At the PBEsol0 level, ordered Mg$_{0.5}$Cd$_{0.5}$Te (P$\bar{4}$m2) (biaxially strained by +3% in the (001) plane) shows a calculated band gap of 2.62 eV. According to GGA-PBEsol, Al$_4$NP$_2$As (Pmm2) has a calculated band gap of 0.77 eV.